Formula  Symmetry  System  Method  Remark  Result
IrNi3Ge2  No. 156  -  LDA  -  density of states within about 0.4 eV of the Fermi level 0.604 states/eV per atom
Ca2LaYMg4Si4  No. 12  -  PBEsol  -  density of states within about 0.4 eV of the Fermi level 0.353 states/eV per atom; shear modulus (Hill average) 45.88 GPa; Young's modulus (Hill average) 109.0 GPa; Poisson's ratio (Hill average) 0.187; longitudinal speed of sound in a polycrystal 6.027 km/s; transverse speed of sound in a polycrystal 3.738 km/s
Heusler HfCo2Sn  -  -  LDA  -  density of states within about 0.4 eV of the Fermi level 0.815 states/eV per atom; spin polarisation near the Fermi level -15.68 %; largest spin moment on one atom 0.586 μB
Sn2Ta2SSe7  No. 156  -0.8% equibiaxial strain in (0001)  LDA  -  density of states within about 0.4 eV of the Fermi level 0.346 states/eV per atom
SrLa3Mg4  Cmmm  -  PBEsol  -  density of states within about 0.4 eV of the Fermi level 1.018 states/eV per atom; energy relative to the P4/mmm order -8.250 meV/atom
TiWS2Se2  No. 164  -  GFN1-xTB (tight binding)  doubtful: it relaxed to a cell whose proportions differ from the given one's by over 8%  density of states within about 0.4 eV of the Fermi level 0.618 states/eV per atom
Ag2ZnGeSe3Te  No. 40  -  r2SCAN  -  density of states within about 0.4 eV of the Fermi level 0.351 states/eV per atom; energy relative to the Cm order 43.79 meV/atom
Y4PbPTe2  No. 74  -  LDA  -  density of states within about 0.4 eV of the Fermi level 0.304 states/eV per atom
Fe2TlTe3  No. 63  parallel magnetic moments  MS0  -  density of states within about 0.4 eV of the Fermi level 0.449 states/eV per atom; spin polarisation near the Fermi level 63.82 %; largest spin moment on one atom 2.490 μB
CuAu-I-type PtMn  -  -  OFR2  doubtful: the run may have ended in a false, metastable or unconverged electronic or spin state  density of states within about 0.4 eV of the Fermi level 0.466 states/eV per atom
Sn2VMo2Te10  No. 164  -  rVV10  -  density of states within about 0.4 eV of the Fermi level 0.874 states/eV per atom; spin polarisation near the Fermi level 15.19 %; largest spin moment on one atom 1.588 μB
Sr7In3O2  No. 65  uniaxial [100] strain of -1%  r2SCAN  -  density of states within about 0.4 eV of the Fermi level 0.394 states/eV per atom; energy relative to the unstrained cell 0.598 meV/atom; uniaxial stress, positive in tension -0.564 GPa
Ti5CrMn6  Immm  -  mBEEF  -  density of states within about 0.4 eV of the Fermi level 0.972 states/eV per atom
Pt5Al6  Immm  -  LDA  -  density of states within about 0.4 eV of the Fermi level 0.310 states/eV per atom
AgZnTe2  No. 38  -  BEEF-vdW  -  density of states within about 0.4 eV of the Fermi level 0.551 states/eV per atom
Mn2Li5Ga  No. 55  -  r2SCAN  doubtful: the cells may differ in a second way, such as a distortion that only some of them made, so their differences needn't come from the stated change  density of states within about 0.4 eV of the Fermi level 0.438 states/eV per atom; largest spin moment on one atom 4.332 μB
MnCuCo4Sn2  P4/mmm  +1.5% biaxial strain in the (001) plane, other dimensions held  HISS  doubtful: it relaxed to a cell whose proportions differ from the given one's by over 8%  density of states within about 0.4 eV of the Fermi level 0.286 states/eV per atom; spin polarisation near the Fermi level -32.26 %; largest spin moment on one atom 4.329 μB; energy relative to the unstrained cell 6.614 meV/atom; mean in-plane stress, positive in tension 1.564 GPa
Pd5Al  No. 59  -  HSE06  -  density of states within about 0.4 eV of the Fermi level 0.578 states/eV per atom
Fe3MnCo2Ni6  Pm  -  PBEsol  -  density of states within about 0.4 eV of the Fermi level 1.114 states/eV per atom; spin polarisation near the Fermi level -29.32 %; largest spin moment on one atom 3.087 μB
NbMoSe4  No. 164  uniaxial [11-20] strain of -3%  rev-vdW-DF2  -  density of states within about 0.4 eV of the Fermi level 0.427 states/eV per atom; energy relative to the unstrained cell 9.337 meV/atom; uniaxial stress, positive in tension -4.653 GPa
Ti8AgPdZn2  No. 139  -  TM  -  density of states within about 0.4 eV of the Fermi level 0.726 states/eV per atom
La2Cu2O5  No. 55  +1.6% biaxial strain parallel to (100), zero out-of-plane strain  r2SCAN+SOC  -  density of states within about 0.4 eV of the Fermi level 0.238 states/eV per atom
AgSb2F12  P-1  -  rVV10  doubtful: the average over energy may be far from the value at the Fermi level itself, and can even change the other way  density of states within about 0.4 eV of the Fermi level 0.263 states/eV per atom
HfTi3Co2Au2  No. 8  pressurized to 10 GPa  PBEsol  -  density of states within about 0.4 eV of the Fermi level 0.858 states/eV per atom